{"compound": "α-cristobalite SiO2(101) with a single-silanol density of 4.9 nm⁻²", "system": "band of the O-H stretch of weakly hydrogen-bonded OH bonded to Si (one mode per cell) at the reacting site after the step O-H* + Si(nPr)(OMe)3 → O-Si(OMe)3* + C3H8, supercell cross-section 1.6 nm²", "method": "DFT-PBEsol", "remark": "not checked against measurements; the product may have lower forms; rough, from few k-points", "IR intensity per cell summed over both in-plane directions [km/mol]": 470}